Computed values

GGA-PBEsol run on δ′-dititanium nitride, +2% biaxial strain in the (001) plane, other dimensions held finished: lowest optical phonon at the zone centre (negative if imaginary) = 214.8 cm⁻¹
r2SCAN meta-GGA run on trigonal PbRuTeO6 in P312, +2% biaxial strain in the (0001) plane, other dimensions held finished: lowest optical phonon at the zone centre (negative if imaginary) = 60.16 cm⁻¹